Computed values

crystal & symmetry & functional & remark & directionally averaged hole effective mass (harmonic mean) [m_0] \\
\hline
ScIn$_2$AlN$_4$ & Cmmm, No. 65 & WC & doubtful & 0.453 \\